A C atom (bonded to H, O and 2 C; one of 3 alike) of intact adsorbed Al(OiPr)3 on α-cristobalite SiO₂(101) surface with 4.9 single silanol groups per nm² (θ = 0.61 nm⁻²) was studied in r²SCAN+rVV10, where its length of the C–H bond equals 1.10 Å, its length of the C–O bond equals 1.41 Å, its length of the C–C bond equals 1.52 Å and its vertical distance above the highest heavy atom of the adsorbate-free surface equals 3.1 Å.
A C atom (bonded to H and 2 C; one of 3 alike) of intact adsorbed pyridine on fluorine-passivated Si(100)-2×1 surface with a single F on every dimer atom (θ = 0.85 nm⁻²) was studied in r²SCAN+rVV10 (remark: at best metastable, as a reacted form is lower), where its length of the C–H bond equals 1.08 Å, its shortest C–C bond length equals 1.38 Å, its longest C-C bond distance equals 1.39 Å and its vertical distance above the highest heavy atom of the adsorbate-free surface equals 2.4 Å.